When a pair made of the H interstitial and a missing C atom (Hᵢ–v_C) in zinc-blende SiC (3C polytype, charge 0, spin 1/2, about C2v symmetry, nucleus: C with 4 Si at 1.88 to 1.89 Å, 4.7 Å from the atom with the most spin, mean of 2 alike) is calculated with DD-PBE0 on HSE06 geometries, the isotropic ¹³C hyperfine coupling constant is 7.86 MHz, the dipolar ¹³C hyperfine coupling constant T (A∥ = a_iso + 2T) is 1.26 MHz and the net unpaired spin inside the atomic Voronoi polyhedron is 0.012 electrons.